First-principles data

We ran r²SCAN+rVV10 on HgCa$_3$Br$_8$ (space group R$\bar{3}$m) and found that its average Bader volume of Ca is 13.6 Å^3, its average Bader volume of Hg is 21.3 Å^3 and its average Bader volume of Br is 39.0 Å^3. We ran DFT (r2SCAN) on Ga$_7$Pd$_5$Y (space group Imm2) and found that its average Bader volume of Y is 15.7 Å^3, its average Bader volume of Pd is 18.1 Å^3 and its average Bader volume of Ga is 15.1 Å^3.